We ran EAM (force field) on the (11-20) surface of Co2PtNiCu4 (space group P3m1) (3.8 Å film) and found that its surface energy is 2.12 J m⁻². We ran r2SCAN on the AlBNP(11-20) surface (space group No. 156) (6.3 Å film) and found that its surface energy is 1.41 J m⁻². We ran HSE06 on Cd_Ag in ScPt2Ag (space group No. 139) (1 in 8) and found that its mean density of states in a window of roughly ±0.4 eV centred on EF is 0.271 states/eV per atom. When H_i⁰ in RbO4Br (space group No. 62) (48-atom cell, from the pure elements) is calculated with PBEsol, the defect formation enthalpy ΔHf is -0.56 eV. We ran r2SCAN on the BaAu2(1 1 0) surface (space group No. 141) (7.8 Å film) and found that its workfunction is 2.71 eV. We ran HSE06 on Ta9Nb2 (space group No. 12) and found that its computed E_gap is 0.00 eV. When Ba2AuO2Br (space group R-3m) is calculated with mTASK, the computed largest gap near EF is 4.034 eV and the computed energy gap between occupied and unoccupied states is 4.034 eV. When SnPtS2Se2 (space group No. 8) is calculated with HSE06+D3, the computed E_gap is 1.29 eV.